Sc3ZnAl2 in P4/mmm, Ga substituting for Zn, 1 in 4; r2SCAN; lattice constant a 3.325 Å; unit-cell parameter c 10.29 Å; average distance from the impurity site to the 8 nearest atoms 2.876 Å; relative variation of the volume per atom -0.042 %
Na3NbS2Se2 in Fmm2, No. 42; HSE06; lattice constant a 9.507 Å; b lattice parameter 11.06 Å; unit-cell parameter c 7.577 Å
K2NiF4-type O4RuSr2, Ru-site P, 1-in-5 replacement; r2SCAN (remark: doubtful: the average over energy may be far from the value at the Fermi level itself, and can even change the other way); near-Fermi-level density of states (DOS, window half-width ≈ 0.4 eV) 0.361 states/eV per atom
CaPdCd in Pnma, neutral Ca-on-Cd antisite, 24-atom cell; HSE06; near-Fermi-level density of states (DOS, window half-width ≈ 0.4 eV) 0.367 states/eV per atom